Computed values

Calculations on In3SnO6 in No. 148 with DFT-r2SCAN yield a product of λ and the phonons' mean square energy in r2SCAN of 511 meV² and a logarithmic mean energy of the phonons that couple of 38.7 meV.